diamond cubic Si [Fd-3m], Rh on Si's site, charge 0, spin 1/2, about C3v symmetry, nucleus: Si with 1 Rh at 2.30 Å and 3 Si at 2.35 to 2.39 Å, 3.9 Å from the atom with the most spin, mean of 3 alike
functional: DD-PBE0 on HSE06 geometries
remark: sensitive to the k-mesh
Voronoi spin population of the atom: 0.041 electrons